Relaxed structures from a DFT study of an O vacancy holding one H in amorphous In-W-Zn oxide (In:W:Zn = 3:1:2)

They can include metastable forms and reference structures, such as a clean host or a free molecule. Learned potentials proposed many of the starting structures, and made any amorphous part.

A periodic cell (HIn30O94W10Zn20, charge -1), relaxed in HSE06:
155
Lattice="12.5461 0 0 0 12.5461 0 0 0 12.5461" pbc="T T T"
O 3.692 8.464 0.032
O 6.659 3.564 0.206
O 4.279 0.645 0.338
O 11.359 1.441 0.296
O 9.484 8.543 0.365
O 7.43 11.013 0.558
W 5.38 2.003 0.716
O 1.629 2.117 0.688
Zn 6.473 5.406 0.75
O 11.479 10.609 0.689
O 12.301 4.365 0.907
In 1.871 8.603 1.066
O 1.63 10.854 1.147
O 4.804 6.231 1.334
O 7.223 8.46 1.336
O 4.918 10.42 1.283
O 1.244 6.619 1.406
O 4.41 3.252 1.544
O 9.498 12.542 1.493
O 9.538 2.727 1.675
In 5.097 8.248 1.821
W 10.534 1.27 2.074
O 7.872 5.748 2.081
In 9 7.532 2.127
O 12.172 0.046 2.237
Zn 9.432 4.518 2.232
O 0.017 8.853 2.211
O 6.086 1.324 2.293
In 6.272 11.758 2.251
W 1.36 2.5 2.375
W 12.343 10.782 2.448
In 3.177 10.95 2.498
Zn 4.174 4.886 2.646
O 2.1 4.057 2.728
O 10.496 6.203 2.749
Zn 12.332 6.99 2.828
O 3.249 8.792 2.808
O 12.186 2.601 2.957
O 2.181 1.268 3.338
O 4.538 11.944 3.502
O 11.144 10.71 3.723
O 1.274 10.869 3.655
O 5.9 7.479 3.752
O 10.261 1.171 3.889
O 8.96 8.578 3.91
O 7.14 10.948 3.939
O 5.672 4.191 4.029
O 8.931 4.194 4.154
In 7.246 5.564 4.204
O 3.45 5.837 4.218
Zn 5.726 2.184 4.294
Zn 6.623 9.149 4.4
Zn 1.698 5.024 4.479
O 0.027 6.05 4.531
O 7.409 1.403 4.795
In 3.728 7.83 4.753
In 10.515 5.585 4.854
Zn 12.204 2.617 5.127
In 9.073 2.448 5.357
O 1.495 3.261 5.447
O 0.113 0.806 5.542
O 4.33 1.271 5.48
O 8.718 6.502 5.518
O 1.858 8.351 5.511
O 4.847 9.518 5.462
In 4.676 11.644 5.5
In 11.115 11.984 5.545
In 7.892 12.069 5.529
In 2.181 1.161 5.551
Zn 4.794 5.125 5.583
O 10.935 7.821 5.723
W 9.296 8.584 5.706
In 1.336 10.254 5.729
O 10.861 3.749 5.944
O 9.394 10.376 5.859
O 7.429 8.581 6.16
Zn 0.573 7.135 6.256
O 2.732 11.669 6.286
O 9.557 0.503 6.383
O 1.852 5.551 6.536
O 6.774 4.846 6.597
O 4.563 6.946 6.616
O 12.098 10.518 6.598
O 3.955 3.837 6.732
O 6.271 11.757 6.79
W 2.231 4.005 7.33
In 5.658 8.766 7.325
Zn 4.483 1.81 7.379
O 6.348 2.29 7.425
Zn 7.89 6.594 7.416
O 2.406 2.039 7.562
O 8.822 2.705 7.559
O 9.389 8.136 7.773
O 0.453 3.695 8.107
W 7.127 3.733 8.074
In 10.609 3.828 8.07
O 0.383 7.122 8.197
O 4.645 10.299 8.322
O 8.628 5.034 8.36
O 0.987 12.335 8.373
In 4.455 6.132 8.522
In 9.467 0.825 8.63
O 6.385 7.257 8.607
Zn 11.061 7.409 8.561
In 2.836 11.413 8.566
O 10.162 11.407 8.637
O 1.493 9.805 8.702
O 7.145 10.062 8.694
In 12.153 10.813 8.742
O 4.52 0.295 8.755
W 6.101 11.591 8.816
O 7.454 0.195 8.888
O 5.609 4.497 8.914
In 0.664 1.678 8.968
O 11.142 2.009 8.979
O 2.747 4.675 8.957
O 10.989 5.512 9.248
In 9.152 9.726 9.248
Zn 0.417 5.271 9.405
In 1.604 8.078 9.713
O 7.463 3.211 9.9
O 3.544 7.327 9.903
O 11.078 8.959 9.885
Zn 7.009 7.131 10.43
O 2.029 1.482 10.5
In 9.219 5.618 10.489
O 5.86 11.506 10.638
O 12.176 11.721 10.74
Zn 3.874 0.718 10.788
Zn 5.791 3.958 10.822
O 1.001 6.472 10.847
H 8.405 8.532 10.824
O 3.183 11.307 10.831
O 9.205 0.82 10.902
O 0.445 4.048 11.1
O 9.01 10.648 11.282
O 4.471 2.644 11.364
O 5.823 5.889 11.384
Zn 7.596 12.231 11.391
In 2.413 3.201 11.519
O 6.317 8.948 11.493
O 9.803 3.959 11.614
O 0.959 9.087 11.668
In 1.33 11.218 11.664
In 8.336 2.578 11.765
Zn 4.583 10.244 11.837
In 3.898 6.524 11.857
In 10.571 12.165 11.948
Zn 11.501 3.133 11.966
In 11.402 8.816 11.969
O 6.844 1.202 12.278
W 7.831 9.404 12.343
O 2.505 5.077 12.379
O 11.608 6.753 12.438
W 0.529 5.66 12.511

A periodic cell (HIn30O94W10Zn20, charge +1), relaxed in r2SCAN:
155
Lattice="12.5461 0 0 0 12.5461 0 0 0 12.5461" pbc="T T T"
O 2.55 4.901 0.119
O 9.585 8.353 0.179
O 11.322 1.451 0.301
O 6.619 3.6 0.252
O 4.297 0.633 0.425
O 7.505 11.037 0.381
O 1.565 1.716 0.686
W 5.382 2.022 0.818
Zn 6.341 5.441 0.767
O 12.42 4.213 0.856
In 1.807 8.733 0.913
O 11.391 10.678 0.89
O 1.598 10.998 1.073
O 4.681 6.309 1.219
O 7.318 8.482 1.225
O 4.963 10.442 1.182
O 1.069 6.692 1.323
O 4.339 3.285 1.535
O 9.408 2.682 1.627
In 5.076 8.31 1.639
O 9.477 12.496 1.555
O 7.876 5.765 1.964
Zn 3.513 4.99 2.064
In 9.069 7.543 2.06
W 10.462 1.262 2.152
Zn 9.432 4.5 2.174
In 6.309 11.792 2.151
O 12.238 0.219 2.305
O 0.074 8.942 2.317
O 6.098 1.402 2.398
W 1.14 2.156 2.38
In 3.169 11.012 2.426
W 12.352 10.844 2.541
O 10.548 6.183 2.628
O 3.196 8.836 2.638
O 1.916 3.723 2.671
Zn 12.335 7.102 2.896
O 12.023 2.63 3.038
O 2.059 1.075 3.428
O 4.574 11.98 3.41
O 5.847 7.547 3.587
O 1.323 10.927 3.697
O 9.129 8.736 3.767
O 11.167 10.871 3.829
O 10.122 1.189 3.927
O 3.237 5.791 3.865
O 7.159 10.982 3.86
O 8.941 4.2 4.1
In 7.23 5.66 4.054
O 5.856 4.172 4.275
Zn 1.563 4.891 4.341
Zn 6.562 9.208 4.256
Zn 5.742 2.208 4.374
O 12.534 6.013 4.5
In 3.651 7.804 4.507
In 10.48 5.57 4.788
O 7.408 1.41 4.88
Zn 12.149 2.567 5.119
Zn 4.528 5.125 5.216
O 8.694 6.615 5.242
O 4.748 9.525 5.308
In 9.042 2.507 5.404
O 1.479 3.191 5.442
O 1.803 8.277 5.36
In 4.682 11.666 5.413
O 4.315 1.275 5.465
In 7.962 12.055 5.487
In 2.137 1.069 5.618
W 9.265 8.566 5.58
O 0.045 0.812 5.72
O 10.925 7.786 5.746
In 1.397 10.177 5.814
In 11.096 11.917 5.808
O 10.831 3.721 5.949
O 9.397 10.394 5.88
O 7.406 8.679 6.008
Zn 0.599 7.077 6.233
O 4.54 6.829 6.333
O 2.767 11.65 6.318
O 1.855 5.519 6.386
O 9.549 0.598 6.488
O 4.017 3.889 6.644
O 12.145 10.412 6.692
O 6.29 11.724 6.723
In 5.564 8.72 7.095
W 2.281 3.982 7.199
O 6.353 2.42 7.308
O 7.709 5.01 7.26
Zn 4.527 1.759 7.355
O 2.483 2.03 7.587
O 9.372 8.106 7.718
O 8.956 2.813 7.875
Zn 8.02 6.75 8.048
O 0.497 3.652 8.074
In 10.889 3.677 8.073
O 0.469 7.017 8.222
W 7.176 3.627 8.282
In 4.402 6.093 8.318
Zn 11.127 7.404 8.331
O 4.735 10.267 8.276
O 6.183 7.341 8.493
O 1.615 9.711 8.498
O 1.059 12.303 8.5
In 2.919 11.358 8.61
O 10.282 11.447 8.639
O 4.566 0.308 8.701
In 9.528 0.836 8.744
O 7.271 10.096 8.722
W 6.19 11.561 8.71
O 7.474 0.269 8.794
O 2.725 4.71 8.845
In 12.275 10.749 8.833
O 5.618 4.489 8.889
In 0.783 1.683 8.983
O 10.973 5.481 9.068
In 9.273 9.722 9.173
O 11.261 1.967 9.259
Zn 0.619 5.283 9.367
O 3.601 7.368 9.736
In 1.622 8.108 9.747
O 11.205 8.925 9.693
O 8.251 6.43 10.005
O 7.509 3.213 10.066
Zn 6.548 7.292 10.403
O 5.852 11.615 10.582
Zn 4.195 0.644 10.736
O 2.007 1.311 10.658
H 8.419 8.623 10.69
O 3.201 11.362 10.832
Zn 5.743 3.983 10.868
In 9.895 5.746 10.853
O 1.44 6.334 10.935
O 9.129 0.807 10.958
O 0.555 3.963 11.005
O 12.22 11.487 10.951
O 4.488 2.57 11.33
O 9.382 10.504 11.342
O 5.675 5.864 11.371
O 6.356 9.008 11.418
Zn 7.507 12.31 11.359
O 0.853 8.929 11.615
In 2.45 3.041 11.725
In 3.699 6.504 11.701
Zn 4.561 10.238 11.741
Zn 11.599 3.003 11.805
O 9.903 3.954 11.786
In 11.377 9.227 11.809
In 1.479 12.084 11.794
In 8.384 2.607 11.992
O 11.552 6.435 11.953
In 10.559 12.211 12.009
W 7.947 9.393 12.242
O 6.867 1.211 12.415
O 3.648 8.497 12.412
W 0.541 5.58 12.496

A periodic cell (HIn30O94W10Zn20, charge +1), relaxed in HSE06:
155
Lattice="12.5461 0 0 0 12.5461 0 0 0 12.5461" pbc="T T T"
O 2.552 4.919 0.098
O 6.628 3.591 0.242
O 9.593 8.415 0.215
O 11.345 1.421 0.301
O 4.306 0.644 0.404
O 7.499 11.042 0.402
O 1.582 1.788 0.73
W 5.39 2.018 0.798
Zn 6.352 5.428 0.768
O 12.454 4.214 0.874
In 1.794 8.723 0.918
O 11.391 10.693 0.89
O 1.602 10.998 1.047
O 4.698 6.308 1.224
O 7.319 8.474 1.222
O 4.964 10.423 1.193
O 1.045 6.698 1.298
O 4.363 3.278 1.528
O 9.457 2.684 1.611
O 9.483 12.514 1.557
In 5.067 8.3 1.659
O 7.88 5.775 1.978
W 10.481 1.258 2.143
Zn 3.536 4.996 2.081
In 9.069 7.551 2.06
Zn 9.421 4.497 2.181
In 6.289 11.778 2.169
O 12.231 0.21 2.307
O 0.083 8.958 2.313
O 6.108 1.375 2.353
W 1.171 2.222 2.404
In 3.168 10.994 2.401
W 12.352 10.855 2.521
O 10.538 6.197 2.635
O 3.191 8.833 2.64
O 1.944 3.775 2.706
Zn 12.321 7.109 2.89
O 12.044 2.633 3.034
O 2.058 1.124 3.445
O 4.551 11.955 3.41
O 5.84 7.554 3.591
O 1.334 10.941 3.659
O 9.074 8.722 3.773
O 11.192 10.859 3.818
O 10.14 1.204 3.91
O 3.244 5.821 3.887
O 7.141 10.993 3.87
O 8.949 4.2 4.101
In 7.252 5.666 4.059
O 5.874 4.202 4.304
Zn 6.576 9.203 4.273
Zn 5.747 2.232 4.409
Zn 1.563 4.926 4.375
O 12.518 6.039 4.518
In 3.655 7.821 4.519
In 10.482 5.565 4.779
O 7.414 1.417 4.872
Zn 12.152 2.539 5.122
Zn 4.53 5.15 5.233
O 8.715 6.606 5.243
O 4.754 9.521 5.316
In 9.052 2.496 5.373
O 1.827 8.308 5.387
In 4.671 11.655 5.41
O 4.313 1.259 5.467
O 1.466 3.192 5.458
In 7.941 12.061 5.487
In 2.142 1.076 5.622
W 9.258 8.573 5.578
O 0.057 0.783 5.713
O 10.91 7.843 5.728
In 1.382 10.215 5.727
In 11.09 11.909 5.798
O 10.825 3.704 5.935
O 9.388 10.393 5.854
O 7.406 8.657 6.028
Zn 0.628 7.104 6.255
O 2.757 11.644 6.308
O 1.84 5.51 6.408
O 4.526 6.841 6.368
O 9.543 0.583 6.459
O 3.991 3.872 6.618
O 12.177 10.44 6.678
O 6.277 11.731 6.717
In 5.563 8.711 7.093
W 2.282 3.975 7.198
O 6.342 2.444 7.303
O 7.718 5.02 7.281
Zn 4.527 1.734 7.359
O 2.477 2.026 7.591
O 9.374 8.122 7.711
O 8.945 2.807 7.867
In 10.897 3.643 8.043
O 0.508 3.64 8.091
Zn 8.013 6.774 8.062
O 0.451 7.024 8.235
W 7.181 3.633 8.268
In 4.406 6.1 8.343
O 4.748 10.262 8.262
Zn 11.112 7.404 8.354
O 6.172 7.353 8.509
O 1.599 9.704 8.573
In 2.927 11.318 8.599
O 10.286 11.433 8.62
O 1.085 12.282 8.563
O 4.561 0.287 8.707
In 9.523 0.816 8.713
O 7.28 10.112 8.721
W 6.192 11.558 8.708
O 7.469 0.26 8.772
O 2.739 4.699 8.825
In 12.275 10.742 8.815
O 5.626 4.495 8.875
In 0.797 1.667 8.986
O 10.958 5.445 9.035
O 11.272 1.911 9.146
In 9.27 9.729 9.176
Zn 0.599 5.267 9.357
O 11.179 8.932 9.707
O 3.575 7.332 9.768
In 1.608 8.087 9.77
O 7.516 3.252 10.048
O 8.299 6.5 10.021
Zn 6.558 7.285 10.415
O 5.869 11.602 10.56
Zn 4.178 0.643 10.736
O 1.967 1.296 10.701
H 8.437 8.641 10.734
In 9.898 5.691 10.815
O 3.215 11.342 10.824
O 9.139 0.816 10.935
Zn 5.735 3.98 10.853
O 1.391 6.316 10.921
O 0.555 3.949 11.025
O 12.191 11.443 10.952
O 4.464 2.585 11.325
O 9.348 10.539 11.342
O 5.676 5.86 11.374
O 6.374 9.01 11.431
Zn 7.523 12.298 11.359
O 0.828 8.9 11.634
In 2.44 3.041 11.735
In 3.713 6.499 11.725
In 1.47 12.01 11.734
O 9.897 3.92 11.753
In 11.368 9.267 11.802
Zn 4.564 10.219 11.751
Zn 11.609 3.018 11.885
In 8.373 2.599 11.954
O 11.523 6.365 11.958
In 10.553 12.223 11.995
O 6.846 1.231 12.347
W 7.944 9.406 12.266
O 3.634 8.481 12.433
W 0.536 5.576 12.484

A periodic cell (HIn30O94W10Zn20, charge +1), relaxed in r2SCAN:
155
Lattice="12.5461 0 0 0 12.5461 0 0 0 12.5461" pbc="T T T"
O 2.523 4.894 0.138
O 11.324 1.601 0.294
O 6.574 3.681 0.32
O 4.258 0.657 0.383
O 9.582 8.527 0.461
O 7.502 11.093 0.542
O 1.569 1.643 0.638
O 11.473 10.687 0.692
W 5.35 2.024 0.784
In 1.838 8.744 0.789
O 12.205 4.436 0.944
O 4.781 6.198 1.117
O 1.636 11.006 1.064
O 4.934 10.454 1.195
O 1.213 6.695 1.331
O 7.256 8.482 1.313
O 9.56 12.506 1.448
O 9.338 2.714 1.642
O 4.348 3.3 1.574
In 5.038 8.259 1.588
Zn 6.118 4.904 1.833
Zn 3.344 5.033 1.977
W 10.458 1.315 2.099
In 8.932 7.407 2.145
O 12.268 0.204 2.221
O 0.014 8.929 2.151
In 6.247 11.789 2.23
Zn 9.505 4.488 2.305
O 6.094 1.382 2.363
W 1.096 2.036 2.359
O 7.828 5.651 2.449
O 3.115 8.805 2.541
W 12.353 10.814 2.45
In 3.122 10.95 2.507
O 1.842 3.626 2.615
O 10.535 6.181 2.728
Zn 12.359 7.082 2.813
O 12.009 2.574 3.05
O 2.062 1.012 3.418
O 4.514 11.991 3.437
O 5.643 7.709 3.529
O 11.113 10.84 3.693
O 1.24 10.864 3.68
O 3.226 5.76 3.795
O 10.113 1.102 3.871
O 5.825 4.167 3.905
O 9 8.58 3.86
O 7.119 11.009 3.939
Zn 5.785 2.166 4.298
O 9.171 4.073 4.251
Zn 1.589 4.842 4.321
Zn 6.576 9.19 4.251
In 3.658 7.813 4.441
O 0.086 6.045 4.452
In 7.457 5.262 4.611
O 7.445 1.45 4.936
In 10.64 5.579 4.897
Zn 4.53 5.048 5.082
Zn 12.207 2.634 5.241
O 1.849 8.303 5.345
O 4.719 9.569 5.341
O 1.559 3.182 5.438
In 4.75 11.683 5.437
O 4.388 1.298 5.465
In 9.184 2.402 5.536
In 7.983 12.075 5.527
In 2.193 1.078 5.619
O 8.844 6.487 5.637
O 11.008 7.855 5.642
W 9.334 8.585 5.643
O 0.09 0.832 5.652
In 11.173 11.914 5.65
O 9.445 10.394 5.893
O 7.437 8.624 6.006
In 1.448 10.156 5.958
O 10.967 3.797 6.13
O 4.575 6.813 6.208
Zn 0.66 7.097 6.226
O 2.82 11.674 6.307
O 1.839 5.489 6.393
O 9.634 0.504 6.484
O 4.056 3.998 6.67
O 7.052 4.71 6.672
O 12.148 10.462 6.708
O 6.339 11.673 6.789
In 5.574 8.687 7.028
W 2.262 3.976 7.254
Zn 4.604 1.808 7.352
O 2.571 2.053 7.573
O 6.44 2.247 7.568
Zn 8.077 6.585 7.594
O 9.476 8.114 7.736
O 8.968 2.7 7.757
O 0.537 3.64 8.117
In 4.48 5.952 8.112
O 0.58 7.128 8.203
W 7.215 3.688 8.256
In 10.668 3.93 8.267
O 6.337 7.228 8.307
O 4.76 10.193 8.334
O 1.087 12.378 8.347
O 1.693 9.782 8.432
Zn 11.219 7.426 8.533
O 8.696 5.06 8.645
In 2.961 11.445 8.595
O 4.633 0.285 8.725
In 9.539 0.892 8.798
O 7.292 9.97 8.752
W 6.223 11.459 8.763
O 10.329 11.53 8.757
O 7.546 0.116 8.904
O 2.761 4.758 8.871
In 12.328 10.834 8.871
In 0.692 1.685 8.99
O 5.687 4.523 8.984
In 9.338 9.763 9.079
O 11.22 5.609 9.329
O 11.207 2.165 9.439
Zn 0.675 5.366 9.414
O 3.876 7.372 9.646
In 1.781 8.172 9.694
O 11.269 9.048 9.736
O 7.456 3.103 10.059
Zn 5.889 7.728 10.073
Zn 4.126 0.811 10.613
O 2.059 1.424 10.567
O 5.887 11.466 10.64
In 9.395 5.933 10.673
O 3.178 11.49 10.816
O 12.344 11.929 10.807
Zn 5.845 3.995 10.928
O 1.585 6.458 10.936
O 9.148 0.753 11.031
O 0.542 4.08 11.118
O 5.754 6.028 11.204
O 9.233 10.276 11.241
O 6.761 8.914 11.282
O 4.481 2.652 11.365
Zn 7.484 12.342 11.361
Zn 11.438 3.026 11.512
O 0.938 9.104 11.496
O 9.82 4.046 11.585
In 2.412 3.076 11.73
In 3.653 6.451 11.668
Zn 4.474 10.468 11.838
In 11.418 8.945 11.88
In 1.522 12.237 11.879
In 8.38 2.68 11.999
In 10.672 12.24 11.974
H 6.08 6.146 12.111
O 11.691 6.753 12.076
O 3.764 8.488 12.31
O 6.829 1.282 12.353
W 7.987 9.483 12.436
W 0.478 5.624 12.516

A periodic cell (HIn30O94W10Zn20, charge +1), relaxed in HSE06:
155
Lattice="12.5461 0 0 0 12.5461 0 0 0 12.5461" pbc="T T T"
O 2.548 4.919 0.138
O 11.363 1.615 0.323
O 6.6 3.666 0.309
O 4.272 0.689 0.367
O 9.572 8.526 0.467
O 1.586 1.652 0.643
O 7.515 11.075 0.559
O 11.473 10.714 0.667
W 5.374 2.031 0.772
In 1.835 8.783 0.787
O 12.227 4.477 0.89
O 1.655 11.022 1.028
O 4.806 6.21 1.118
O 4.94 10.459 1.196
O 1.225 6.724 1.324
O 7.254 8.468 1.319
O 9.575 12.531 1.458
O 9.377 2.721 1.613
O 4.398 3.309 1.579
In 5.028 8.267 1.596
Zn 6.134 4.897 1.821
Zn 3.369 5.039 1.982
W 10.468 1.325 2.116
O 12.537 8.947 2.116
O 12.261 0.214 2.216
In 8.925 7.411 2.151
In 6.247 11.77 2.246
O 6.098 1.353 2.333
Zn 9.462 4.484 2.316
W 1.107 2.025 2.358
O 7.819 5.662 2.472
O 3.105 8.823 2.538
W 12.354 10.826 2.453
In 3.121 10.956 2.489
O 1.854 3.603 2.604
O 10.515 6.178 2.724
Zn 12.327 7.102 2.805
O 12.028 2.575 3.026
O 2.058 1.008 3.421
O 5.602 7.739 3.532
O 4.522 11.937 3.455
O 1.231 10.879 3.6
O 11.125 10.857 3.695
O 3.212 5.775 3.796
O 10.111 1.162 3.867
O 5.829 4.168 3.932
O 9.014 8.556 3.873
O 7.144 10.988 3.924
Zn 5.777 2.155 4.305
O 9.158 4.056 4.258
Zn 1.577 4.838 4.313
Zn 6.574 9.184 4.275
O 0.062 6.043 4.434
In 3.644 7.832 4.447
In 7.464 5.244 4.621
O 7.437 1.422 4.929
In 10.634 5.55 4.881
Zn 4.523 5.07 5.081
Zn 12.2 2.6 5.268
O 1.545 3.166 5.429
O 1.848 8.321 5.367
O 4.715 9.562 5.374
O 4.365 1.266 5.457
In 9.161 2.379 5.528
In 4.726 11.666 5.459
In 7.973 12.05 5.514
In 2.178 1.058 5.618
O 8.861 6.469 5.624
W 9.339 8.56 5.647
O 0.087 0.794 5.651
O 11.007 7.856 5.663
In 11.193 11.862 5.684
O 9.451 10.358 5.885
O 7.443 8.593 6.013
O 10.957 3.785 6.119
O 4.552 6.822 6.229
Zn 0.644 7.084 6.204
In 1.504 10.081 6.208
O 2.811 11.666 6.337
O 9.63 0.464 6.442
O 1.802 5.467 6.38
O 4.028 3.978 6.637
O 7.039 4.735 6.673
O 12.159 10.446 6.77
O 6.335 11.669 6.78
In 5.583 8.689 7.037
W 2.26 3.97 7.229
Zn 4.577 1.791 7.339
O 6.4 2.28 7.549
O 2.549 2.045 7.558
Zn 8.069 6.581 7.592
O 8.916 2.689 7.705
O 9.471 8.107 7.74
O 0.572 3.637 8.127
In 4.469 5.97 8.124
W 7.201 3.693 8.231
In 10.639 3.895 8.247
O 0.587 7.148 8.207
O 6.326 7.24 8.314
O 4.77 10.21 8.331
O 1.107 12.357 8.402
O 1.731 9.788 8.454
O 8.689 5.037 8.624
Zn 11.223 7.426 8.552
In 2.984 11.468 8.646
O 4.645 0.291 8.742
In 9.533 0.859 8.736
O 7.3 9.988 8.744
O 10.314 11.501 8.748
O 2.773 4.775 8.821
W 6.234 11.46 8.759
O 7.542 0.118 8.879
In 12.313 10.854 8.917
In 0.688 1.682 8.982
O 5.692 4.546 8.965
In 9.338 9.742 9.081
O 11.192 2.079 9.201
O 11.21 5.582 9.28
Zn 0.656 5.341 9.388
O 3.862 7.372 9.667
In 1.776 8.159 9.697
O 11.274 9.061 9.755
O 7.444 3.107 10.025
Zn 5.909 7.703 10.091
Zn 4.133 0.848 10.62
O 2.05 1.451 10.57
In 9.378 5.936 10.631
O 5.912 11.458 10.623
O 3.192 11.513 10.832
O 12.355 11.94 10.824
Zn 5.847 3.995 10.908
O 1.589 6.441 10.931
O 9.167 0.74 11.022
O 0.566 4.106 11.124
O 5.737 6.015 11.22
O 9.184 10.229 11.221
O 6.738 8.908 11.315
O 4.468 2.686 11.377
Zn 7.51 12.321 11.375
O 9.794 4.047 11.549
O 0.942 9.079 11.486
In 2.406 3.096 11.737
In 3.662 6.472 11.683
Zn 11.476 3.225 11.839
Zn 4.492 10.48 11.841
In 8.381 2.661 11.936
In 11.417 8.979 11.895
In 1.536 12.266 11.871
In 10.707 12.3 11.989
H 6.035 6.129 12.133
O 11.734 6.794 12.069
O 6.825 1.29 12.313
O 3.754 8.488 12.331
W 7.979 9.47 12.445
W 0.524 5.691 12.495

A periodic cell (HIn30O94W10Zn20, charge +1), relaxed in r2SCAN:
155
Lattice="12.5461 0 0 0 12.5461 0 0 0 12.5461" pbc="T T T"
W 0.768 5.787 0.028
O 11.592 6.915 0.034
O 3.829 8.537 0.009
O 11.437 1.514 0.165
O 6.701 3.602 0.206
O 4.303 0.646 0.316
O 9.521 8.57 0.392
O 12.425 4.369 0.502
O 7.475 11.18 0.559
O 1.65 2.011 0.686
W 5.408 2.028 0.702
Zn 6.478 5.433 0.741
H 11.078 6.694 0.834
O 11.381 10.663 0.844
In 1.934 8.792 1.012
O 1.644 11.021 1.107
O 4.802 6.271 1.31
O 4.949 10.511 1.292
O 9.555 0.092 1.442
O 9.546 2.833 1.43
O 4.378 3.317 1.418
O 7.236 8.654 1.439
O 1.303 6.737 1.493
In 5.108 8.316 1.843
W 10.584 1.404 1.988
O 7.833 5.818 2.075
O 12.217 0.184 2.233
Zn 9.329 4.54 2.162
In 8.955 7.588 2.188
O 6.1 1.396 2.281
O 0.104 8.979 2.266
In 6.297 11.82 2.3
W 1.399 2.438 2.384
W 12.34 10.899 2.528
In 3.163 11.098 2.531
O 2.134 4.03 2.633
Zn 4.211 4.871 2.61
O 10.549 6.268 2.595
O 3.255 8.897 2.782
O 12.215 2.72 2.865
Zn 12.397 7.241 3.008
O 2.213 1.202 3.368
O 4.584 12.018 3.546
O 1.286 10.969 3.72
O 10.216 1.436 3.762
O 5.896 7.487 3.757
O 11.129 10.858 3.802
O 9.024 8.673 3.92
O 7.182 10.924 3.938
O 5.633 4.164 4.003
O 8.885 4.218 4.061
O 3.446 5.841 4.129
In 7.2 5.572 4.232
Zn 5.682 2.194 4.385
Zn 1.693 5.03 4.356
Zn 6.619 9.156 4.415
O 0.016 6.029 4.473
In 10.517 5.553 4.741
In 3.692 7.835 4.699
O 7.373 1.377 4.764
Zn 12.175 2.614 5.115
In 9.026 2.477 5.309
O 1.507 3.23 5.329
O 1.758 8.307 5.334
O 4.819 9.527 5.449
O 4.313 1.272 5.544
Zn 4.75 5.125 5.546
O 8.765 6.514 5.46
In 4.673 11.66 5.548
In 7.923 12.056 5.516
O 0.078 0.816 5.558
In 2.155 1.128 5.598
O 11.006 7.842 5.697
W 9.339 8.57 5.718
In 11.149 11.925 5.741
In 1.391 10.196 5.848
O 10.811 3.743 5.862
O 9.396 10.369 5.98
O 7.436 8.537 6.157
O 9.568 0.54 6.34
Zn 0.55 7.128 6.252
O 1.854 5.583 6.375
O 2.732 11.679 6.372
O 6.77 4.865 6.545
O 4.501 6.932 6.569
O 3.927 3.835 6.699
O 12.127 10.431 6.7
O 6.312 11.715 6.808
W 2.155 4.025 7.198
In 5.627 8.713 7.286
Zn 4.45 1.841 7.442
O 6.326 2.287 7.381
Zn 7.851 6.576 7.352
O 8.8 2.713 7.517
O 2.391 2.051 7.621
O 0.357 3.692 7.823
O 9.435 8.07 7.761
In 10.592 3.832 8.007
W 7.107 3.727 8.064
O 0.463 7.075 8.201
O 8.614 5.056 8.343
O 4.677 10.272 8.328
In 4.378 6.094 8.48
Zn 11.134 7.374 8.521
O 1.58 9.745 8.525
O 0.962 12.382 8.539
In 9.454 0.862 8.616
O 6.333 7.211 8.573
In 2.841 11.427 8.643
O 10.247 11.471 8.642
O 7.218 10.009 8.717
O 4.568 0.287 8.774
In 12.234 10.773 8.842
W 6.137 11.513 8.791
O 7.47 0.175 8.919
O 5.569 4.476 8.898
O 2.605 4.739 8.856
O 11.101 2.05 9.048
In 0.685 1.788 9.055
In 9.255 9.737 9.094
O 11.055 5.495 9.192
Zn 0.484 5.151 9.317
In 1.575 8.099 9.744
O 11.159 8.944 9.817
O 7.47 3.183 9.872
O 3.475 7.251 9.932
Zn 7.086 7.081 10.346
In 9.29 5.704 10.392
O 0.63 3.436 10.524
O 2.102 1.138 10.69
O 5.875 11.428 10.665
Zn 4.114 0.654 10.751
Zn 5.832 3.96 10.812
O 0.752 6.358 10.85
O 3.196 11.245 10.822
O 9.184 0.75 10.941
O 12.216 11.399 10.951
O 9.133 10.407 11.225
O 4.481 2.646 11.269
O 6.815 8.841 11.321
Zn 7.526 12.303 11.3
O 9.878 3.99 11.421
O 5.916 5.888 11.364
In 2.449 3.048 11.521
Zn 11.563 3.087 11.57
O 1.019 8.91 11.674
In 8.415 2.623 11.798
In 4.023 6.585 11.846
In 1.487 11.963 11.76
In 11.491 9.066 11.933
Zn 4.534 10.357 11.898
In 10.61 12.201 11.977
O 6.827 1.274 12.191
O 2.511 5.074 12.279
W 7.957 9.556 12.469
